Relaxed structures from a DFT study of Ca on Y's site next to F on O's site in Y2O3 (Ia-3)

They can include metastable forms and reference structures, such as a clean host or a free molecule. Learned potentials proposed many of the starting structures, and made any amorphous part.

A periodic cell (CaFO95Y63, charge -1, net moment 1 μB), relaxed in HSEsol:
160
Lattice="0 -10.511 -10.511 10.511 0 10.511 -10.511 -10.511 0" pbc="T T T"
O -1.624 -11.769 -9.357
O -4.116 -14.176 -9.242
O -6.52 -16.91 -8.914
Y -7.886 -18.408 -7.87
Y -4.914 -15.762 -7.879
Y -2.633 -13.133 -7.883
Y -0.329 -10.518 -7.89
O -6.52 -14.611 -6.848
O -4.003 -11.657 -6.841
O 1.28 -9.374 -6.825
O -6.398 -19.481 -6.5
O -4.109 -17.36 -6.519
O -1.164 -12.098 -6.521
O -8.913 -17.029 -6.405
O -3.669 -14.506 -6.397
O -1.591 -9.245 -6.401
Y -5.258 -13.135 -5.599
Y 0.011 -7.897 -5.601
Y -2.625 -16.113 -5.251
Y -7.883 -15.415 -5.255
Y -2.627 -10.853 -5.257
Y 2.672 -10.152 -5.139
Y -5.255 -18.385 -4.899
Y -0.004 -13.155 -4.932
O -3.668 -19.775 -4.118
O -6.85 -16.998 -4.104
O -1.6 -14.511 -4.099
O 1.528 -11.753 -4.143
O -3.665 -9.248 -4.105
O -1.149 -17.361 -3.993
O -6.405 -14.167 -3.993
O -4.109 -12.104 -3.994
O 1.173 -8.915 -3.981
O -1.14 -6.859 -3.99
O -3.994 -16.919 -3.662
O -9.247 -14.618 -3.664
O 1.274 -14.593 -3.658
O -1.282 -11.658 -3.656
O 3.998 -9.236 -3.597
Y 2.697 -13.068 -2.703
Y 5.55 -10.579 -2.711
Y -2.641 -18.41 -2.623
Y -5.598 -15.755 -2.622
Y -0.332 -15.758 -2.63
Y -7.884 -13.138 -2.623
Y -2.629 -13.14 -2.63
Y -4.913 -10.512 -2.631
Y 0.33 -10.516 -2.626
Y -2.628 -7.882 -2.631
Y 2.623 -7.844 -2.603
Y -0.342 -5.256 -2.62
O -1.262 -19.875 -1.594
O 1.26 -16.917 -1.588
O -3.99 -14.616 -1.589
O -6.516 -11.665 -1.611
O -1.267 -9.36 -1.592
O 1.25 -6.392 -1.572
O 4.001 -11.644 -1.526
O -1.153 -14.175 -1.261
O -9.361 -12.107 -1.279
O 1.158 -12.09 -1.277
O -4.107 -8.914 -1.263
O 6.392 -8.924 -1.274
O 4.107 -6.824 -1.252
O -1.14 -3.681 -1.25
O -1.593 -17.03 -1.152
O 3.669 -14.493 -1.161
O -3.66 -11.768 -1.155
O 6.842 -11.779 -1.166
O -6.845 -14.497 -1.144
O 1.582 -9.24 -1.145
O -1.601 -6.522 -1.147
Y -0.002 -18.399 -0.343
Y -5.258 -13.126 -0.338
Y 5.253 -13.137 -0.338
Y -0.003 -7.882 -0.337
Y 2.626 -16.097 -0.007
Y -2.631 -15.426 0.003
Y -7.884 -10.858 0.009
Y 2.624 -10.848 0.004
Y -2.626 -10.166 -0.011
Y 7.862 -10.169 -0.015
Y 2.617 -5.592 0.013
Y -2.627 -4.909 0.007
Y 0.005 -13.136 0.331
Y -5.258 -7.861 0.334
Y 5.257 -7.882 0.337
Y -0.003 -2.617 0.347
O -1.599 -11.773 1.147
O -6.842 -9.221 1.143
O 1.507 -4.044 1.08
O 1.588 -14.503 1.151
O -6.349 -12.033 1.231
O 3.665 -9.246 1.154
O -3.665 -6.515 1.155
O 6.846 -6.516 1.154
O 1.155 -17.363 1.266
O -4.106 -14.176 1.267
O 4.102 -12.106 1.28
O -1.158 -8.922 1.261
O 9.354 -8.916 1.26
O 1.153 -6.877 1.268
O 1.227 -1.11 1.528
O -1.263 -14.612 1.594
O 1.254 -11.666 1.592
O 6.512 -9.358 1.593
O -3.99 -9.349 1.578
O 3.991 -6.398 1.607
O -1.289 -4.102 1.607
Ca 2.595 -2.706 2.527
Y 0.344 -15.768 2.627
Y -2.643 -13.143 2.632
Y 2.625 -13.135 2.628
Y -5.563 -10.476 2.56
Y -0.349 -10.514 2.625
Y 4.909 -10.509 2.628
Y -2.623 -7.876 2.631
Y 2.627 -7.883 2.629
Y 7.882 -7.884 2.627
Y 0.336 -5.25 2.622
Y 5.585 -5.236 2.653
O -4.047 -11.665 3.672
O 1.259 -9.373 3.663
O -1.269 -6.415 3.665
O 9.257 -6.41 3.666
O 4.029 -4.09 3.723
O 1.147 -14.175 3.991
O -1.161 -12.106 3.989
O 4.107 -8.922 3.998
O 6.41 -6.842 4
O 1.105 -3.721 4.009
F 3.577 -1.25 3.973
O 3.658 -11.772 4.107
O -1.594 -9.254 4.097
O 1.592 -6.538 4.105
O 6.866 -3.981 4.129
Y 0 -7.886 4.91
Y 5.246 -2.62 4.976
Y 2.621 -4.909 5.237
Y -2.625 -10.87 5.258
Y 2.629 -10.166 5.256
Y 7.891 -5.599 5.259
Y 0.003 -13.14 5.601
Y 5.253 -7.879 5.6
O 1.601 -11.775 6.4
O 3.66 -6.534 6.407
O 8.939 -4.004 6.413
O 1.153 -8.918 6.515
O 4.129 -3.728 6.521
O 6.524 -1.663 6.509
O -1.233 -11.66 6.845
O 3.994 -9.361 6.85
O 6.524 -6.409 6.85
Y 0.353 -10.511 7.884
Y 2.625 -7.881 7.881
Y 4.914 -5.26 7.889
Y 7.913 -2.631 7.904
O 6.525 -4.11 8.928
O 4.097 -6.847 9.253
O 1.594 -9.245 9.359
